According to rev-vdW-DF2 on r2SCAN+rVV10 geometries, the reaction Si-N + HBr → Si-Br + H-N of one molecule with one Si-N bond in glassy Si4O5N2 (for a single 1.75 Å bond selected for a low-lying final state, target Si attached to 2 O and 2 N, leaving N 3-fold coordinated by Si at 88° and 137° to the bond) (remark: barely checked against measurements; a learned potential made the glass; probably about 0.2 eV too low, to judge by coupled cluster on molecules) has a transition-state energy (relative to the free gas and the empty glass) of 0.57 eV and an activation barrier (from the molecule's lowest state beside the bond) of 0.77 eV.

At the PBE0-D3(BJ) on r2SCAN+rVV10 geometries level, the reaction Si-O + HBr → Si-Br + H-O of one molecule with one Si-O bond in SiCO glass without hydrogen (carbon content 9 at.%, represented by Si42C10O64) (scissile bond of 1.67 Å chosen to give a low-energy product, attacked Si center 4-fold coordinated by O, departing O 2-fold by Si with a bond angle of 133°) (remark: barely checked against measurements; the glass is a bond-switching model; probably about 0.2 eV too low, to judge by coupled cluster on molecules) shows a transition-state energy (relative to the free gas and the empty glass) of 0.24 eV and an activation barrier (from the molecule's lowest state beside the bond) of 0.80 eV.

According to rev-vdW-DF2 on r2SCAN+rVV10 geometries, the reaction Si-O + H2 → Si-H + H-O of one molecule with one Si-O bond in glassy Hf2Si2O5N2 (lowest-lying among such bonds considered) (remark: barely checked against measurements; a learned potential made the glass; probably about 0.2 eV too low, to judge by coupled cluster on molecules; the search is unsure in glasses with a metal; the attacked bond doesn't fully break; a higher saddle may lie on the way) has a transition-state energy (relative to the free gas and the empty glass) of 1.17 eV.

At the r2SCAN+rVV10 level, the reaction Si-C + HCl → Si-Cl + H-C of one molecule with one Si-C bond in a-SiOCN containing 11 at.% H (Si40O40N18C10H14 cell) (attack at Si with 2 O and 2 C nearest neighbors, breaking a typical 2.02 Å bond to C, which has 4 Si neighbors and bond angles of 100°, 110° and 122° with that bond) (remark: barely checked against measurements; the glass is a bond-switching model; other bonds change too; probably about 0.2 eV too low, to judge by coupled cluster on molecules; the highest of 2 saddles) shows a transition-state energy (relative to the free gas and the empty glass) of 1.73 eV and an activation barrier (from the molecule's lowest state beside the bond) of 2.16 eV.

According to r2SCAN on r2SCAN+rVV10 geometries, the reaction Ta-N + HBr → Ta-Br + H-N of one molecule with one Ta-N bond in glassy Ta3N5 (one representative bond of length 2.12 Å between the attacked Ta (bound to 6 N) and the departing N (bound to 4 Ta, at 88°, 99° and 171° to the bond)) (remark: barely checked against measurements; a learned potential made the glass; other bonds change too; probably about 0.2 eV too low, to judge by coupled cluster on molecules; the search is unsure in glasses with a metal; leaves out any barrier to the bond's final parting) has a transition-state energy (relative to the free gas and the empty glass) of 4.62 eV and an activation barrier (from the molecule's lowest state beside the bond) of 0.27 eV.

At the HSE06-D3(BJ)//r2SCAN+rVV10 with a ωB97M-V cluster correction level, the etch step (*Si)3CH + NF2(g) → (*Si)3C• + NHF2(g) (NF2• taking H) on H/4H-SiC(000-1) at a coverage of one H on every surface C site (cell area 0.98 nm²) (remark: r2SCAN+rVV10 missed its lab check on barriers; on the hexagonally stacked one of this polytype's two terraces; semilocal DFT tends to lower or remove radicals' barriers) shows a transition-state energy (relative to the separated reactants) of 0.89 eV.

At the rev-vdW-DF2//r2SCAN+rVV10 level, the etch step (*N)3SiF + HCl(g) → (*N)2SiClF + *NH (HCl breaking the Si-N back bond) on β-Si3N4(10-10) with 4.5 NH2 and 4.5 NH per nm² (1.32 nm² cell) (remark: r2SCAN+rVV10 missed its lab check on barriers; a higher saddle may lie on the way) shows a transition-state energy (relative to the separated reactants) of 0.78 eV and a reverse barrier of 0.31 eV.

According to PBE0-D3(BJ) on r2SCAN+rVV10 geometries, the reaction Si-O + HBr → Si-Br + H-O of one molecule with one Si-O bond in OSG (SiCOH) with one methyl group per three Si atoms (modeled as Si30C10O55H30) (at one 1.63 Å bond selected for a low product energy, attacked Si coordinated by 3 O and 1 C, leaving O by 2 Si, Si–O–Si angle 151°) (remark: barely checked against measurements; the glass is a bond-switching model; probably about 0.2 eV too low, to judge by coupled cluster on molecules) has a transition-state energy (relative to the free gas and the empty glass) of 0.99 eV and an activation barrier (from the molecule's lowest state beside the bond) of 0.92 eV.